Computed values

adatom of Ti on free-standing pentagonal monolayer PdS2 by dielectric-dependent range-separated hybrid r2SCAN (remark: such values missed their lab check) -> E(0/+) - E_VBM -0.11 eV, E_CBM - E(0/+) 2.87 eV, defect level ε(+1/0) with respect to the vacuum level -6.64 eV, E(−/0) - E_VBM 1.98 eV, E_CBM - E(−/0) 0.77 eV, defect level ε(0/-1) with respect to the vacuum level -4.55 eV
1T-HfS2, Cr-for-Hf substitution (CrHf) by HSE06 hybrid DFT (remark: may be too deep; less sure for a partly filled d or f shell; this method missed its lab check) -> E(−/0) - E_VBM 0.07 eV, E_CBM - E(−/0) 1.76 eV
InGaZnO4 (P2/m), Sn on In's site next to Zn on Ga's site, with its cations ordered, in its lowest form at each charge by DD-r2SCAN (remark: not checked against measurements) -> E(0/+) - E_VBM 0.97 eV, pressure coefficient of the (+1/0) transition level relative to the valence band maximum -17 meV/GPa, ∂(E_CBM − ε(+1/0))/∂P 40 meV/GPa
beta-Si3N4 (P63/m), Ge on N's site, on the N site with 3 Si neighbours at a mean 1.73 Å, net spin 1 μB at charge 0 and 0 μB at charge -1, in a metastable form at charge -1 by HSE06 hybrid DFT (remark: one charge is never the lowest (negative U)) -> E(−/0) - E_VBM 4.17 eV, E_CBM - E(−/0) 1.60 eV
Ge, interstitial C (C_i) by G0W0 from r2SCAN + r2SCAN relaxation energies (remark: an unsure finite-size correction; a lower state may be missing; spin-orbit coupling matters here, and is left out; a charge may not be stable; not converged with the cell's size; not checked against measurements) -> E(−/0) - E_VBM 0.52 eV
zinc-blende AlAs (F-43m), La on Al's site by r2SCAN with HSE06 band edges + a polaron self-interaction correction (remark: less sure for a partly filled d or f shell; may be too deep) -> E(0/+) - E_VBM 0.38 eV, E_CBM - E(0/+) 1.71 eV
monoclinic HfO2 (P21/c), W on Hf's site, net spin 2 μB at charge -2 and 1 μB at charge -3, in a metastable form at charge -2 by r2SCAN meta-GGA (remark: one charge is never the lowest (negative U); the same atoms are lower as another defect; this method missed its lab check) -> E(3−/2−) - E_VBM 4.34 eV, E_CBM - E(3−/2−) 0.25 eV
alpha-quartz SiO2, vanadium-for-Si substitution, net spin 1 μB at charge 0 and 2 μB at charge -1 by DD-r2SCAN -> E(−/0) - E_VBM 5.96 eV, E_CBM - E(−/0) 4.62 eV
2% biaxially tensile-strained free-standing ML 2H-WSe2 containing one Re_W defect by r2SCAN+rVV10 + SOC (remark: such values missed their lab check) -> E(0/+) - E_VBM 0.63 eV, E_CBM - E(0/+) 0.53 eV, defect level ε(+1/0) with respect to the vacuum level -4.54 eV, E(−/0) - E_VBM 1.42 eV, E_CBM - E(−/0) -0.25 eV, defect level ε(0/-1) with respect to the vacuum level -3.75 eV
HfZrO4 (P21), F on O's site, an ordered alloy, on the 2a site with 2 Zr + 1 Hf + 1 O neighbours at a mean 2.21 Å by DD-RSH-CAM (remark: a charge may not be stable; the carriers may be the host's own; this method missed its lab check) -> E(−/0) - E_VBM 6.10 eV, E_CBM - E(−/0) 0.64 eV
tausonite (SrTiO3), interstitial Ni (Ni_i) by DD-RSH-CAM (remark: a lower state may be missing; less sure for a partly filled d or f shell; a charge may not be stable; this method missed its lab check) -> E(3+/4+) - E_VBM 0.98 eV, E_CBM - E(3+/4+) 3.29 eV, E(2+/3+) - E_VBM 1.07 eV, E_CBM - E(2+/3+) 3.20 eV
ZnO, Mn-for-Zn substitution (MnZn), net spin 4 μB at charge +1 and 5 μB at charge 0 by HSE06 hybrid DFT -> E(0/+) - E_VBM 1.11 eV, E_CBM - E(0/+) 1.43 eV